Simulation summary

TASK on r²SCAN geometries gives InP:Mg (F-43m, N_Mg = 7.3×10²⁰ cm⁻³, 3.7% of In sites) (periodically repeated neutral impurity, at the pure host's r2SCAN+rVV10 lattice constants, SOC not included) (remark: the same calculation in HSE06 missed its lab check) a doping-induced increase in optical bandgap of 0.400 eV, a m*h,opt of 0.525 m_0 and a bare free-carrier plasmon energy of 1.38 eV. TASK on r²SCAN geometries gives SnO2 (space group P42/mnm) with 3.12% of the Sn atoms replaced by Ta (8.6×10²⁰ cm⁻³) (without spin-orbit coupling, periodic arrangement of neutral dopant atoms, undoped bulk r2SCAN cell dimensions) (remark: the same calculation in HSE06 missed its lab check) an absorption-edge blueshift of the pristine host in the rigid-band approximation (RBA) at equivalent electron doping of 1.202 eV, an optical effective mass of the undoped host in the rigid-band approximation at the same electron concentration of 0.388 m_0 and a bare plasma frequency ωp of the pristine host under rigid-band n-type doping to the same carrier density of 1.75 eV. LAK on r²SCAN geometries gives InAs:Cd (F-43m, N_Cd = 5.6×10²⁰ cm⁻³, 3.12% of In sites) (periodically repeated neutral impurity, at the pure host's r2SCAN+rVV10 lattice constants, SOC not included) (remark: the same calculation in HSE06 missed its lab check) a doping-induced increase in optical bandgap of 0.336 eV, a m*h,opt of 0.494 m_0 and a bare free-carrier plasmon energy of 1.25 eV. LAK on r²SCAN geometries gives SnO2 (P42/mnm) with H on 1.56% of the O sites (8.6×10²⁰ cm⁻³) (periodic array of neutral dopants, at the undoped r2SCAN lattice, no spin-orbit coupling) (remark: the same calculation in HSE06 missed its lab check) an absorption-edge blueshift of the pristine host in the rigid-band approximation (RBA) at equivalent electron doping of 1.238 eV, an optical effective mass of the undoped host in the rigid-band approximation at the same electron concentration of 0.381 m_0 and a bare plasma frequency ωp of the pristine host under rigid-band n-type doping to the same carrier density of 1.77 eV. r2SCAN predicts that SnO2 (space group P42/mnm) with 1.56% of the O atoms replaced by Cl (8.6×10²⁰ cm⁻³) (periodic doping, neutral dopants in a C2v configuration, cell held at the pristine r2SCAN size and shape, no spin-orbit interaction) (remark: the same calculation in HSE06 missed its lab check; another form is close in energy, and other methods may prefer it) has an absorption-edge blueshift of the pristine host in the rigid-band approximation (RBA) at equivalent electron doping of 1.279 eV, an optical effective mass of the undoped host in the rigid-band approximation at the same electron concentration of 0.377 m_0 and a bare plasma frequency ωp of the pristine host under rigid-band n-type doping to the same carrier density of 1.78 eV. HSE06 on r²SCAN geometries gives InP (F-43m) with a substitutional cadmium concentration of 1.2×10²¹ cm⁻³ (6.25% of the indium sublattice) (periodically repeated neutral impurity, at the pure host's r2SCAN+rVV10 lattice constants, SOC not included) (remark: this method missed its lab check) a Burstein–Moss shift of the undoped host at the same hole concentration in the rigid-band approximation of 0.536 eV, a hole optical mass from rigid-band filling of the pure host to the same carrier concentration of 0.522 m_0 and a rigid-band unscreened plasma energy of the pristine host at equal hole density of 1.80 eV. TASK on r²SCAN geometries gives heavily doped Ge (Fd-3m) with Ga substituting for 0.781% of the host atoms (3.4×10²⁰ cm⁻³) (periodic dopants in charge state q = 0, undoped lattice parameters from r2SCAN, w/o SOC, CB edge taken as Ec(L)) (remark: the same calculation in HSE06 missed its lab check) an increase in the optical gap ΔEg,opt (undoped host, equal hole density in jellium) of 0.454 eV, a m*_opt (undoped host + jellium, same hole concentration) of 0.249 m_0 and an unscreened free-carrier plasma energy of the dopant-free host under p-type jellium doping to the same carrier concentration of 1.37 eV. TASK on r²SCAN geometries predicts that InP (F-43m) with Se on 3.7% of the P sites (7.3×10²⁰ cm⁻³) (periodic array of neutral dopants, at the undoped r2SCAN+rVV10 lattice, no spin-orbit coupling) (remark: the same calculation in HSE06 missed its lab check) has an absorption-edge blueshift of the pristine host in the rigid-band approximation (RBA) at equivalent electron doping of 0.842 eV, an optical effective mass of the undoped host in the rigid-band approximation at the same electron concentration of 0.289 m_0 and a bare plasma frequency ωp of the pristine host under rigid-band n-type doping to the same carrier density of 1.86 eV. TASK on r²SCAN geometries predicts that InGaZnO4 (R3m) with Hf on 4% of the Ga sites (4.9×10²⁰ cm⁻³) (crystal with Ga and Zn in separate layers, periodic array of neutral dopants, at the undoped r2SCAN lattice, no spin-orbit coupling) (remark: the same calculation in HSE06 missed its lab check) has an absorption-edge blueshift of the pristine host in the rigid-band approximation (RBA) at equivalent electron doping of 0.721 eV, an optical effective mass of the undoped host in the rigid-band approximation at the same electron concentration of 0.369 m_0 and a bare plasma frequency ωp of the pristine host under rigid-band n-type doping to the same carrier density of 1.35 eV. TASK on r²SCAN geometries gives InP (F-43m) with Cd on 3.7% of the In sites (7.3×10²⁰ cm⁻³) (periodic array of neutral dopants, at the undoped r2SCAN+rVV10 lattice, no spin-orbit coupling) (remark: the same calculation in HSE06 missed its lab check) a Burstein–Moss shift of the undoped host at the same hole concentration in the rigid-band approximation of 0.368 eV, a hole optical mass from rigid-band filling of the pure host to the same carrier concentration of 0.500 m_0 and a rigid-band unscreened plasma energy of the pristine host at equal hole density of 1.42 eV. LAK on r²SCAN geometries gives InP (F-43m) with C on 3.7% of the P sites (7.3×10²⁰ cm⁻³) (periodic array of neutral dopants, at the undoped r2SCAN+rVV10 lattice, no spin-orbit coupling) (remark: the same calculation in HSE06 missed its lab check) a doping-induced increase in optical bandgap of 0.161 eV, a m*h,opt of 0.570 m_0 and a bare free-carrier plasmon energy of 1.33 eV. TASK on r²SCAN geometries gives P6_3mc GaN with a substitutional S_N concentration of 6.1×10²⁰ cm⁻³ (1.39% of N sites) (without spin-orbit coupling, periodic arrangement of neutral dopant atoms, undoped bulk r2SCAN cell dimensions) (remark: the same calculation in HSE06 missed its lab check) an absorption-edge blueshift of the pristine host in the rigid-band approximation (RBA) at equivalent electron doping of 1.070 eV, an optical effective mass of the undoped host in the rigid-band approximation at the same electron concentration of 0.363 m_0 and a bare plasma frequency ωp of the pristine host under rigid-band n-type doping to the same carrier density of 1.52 eV.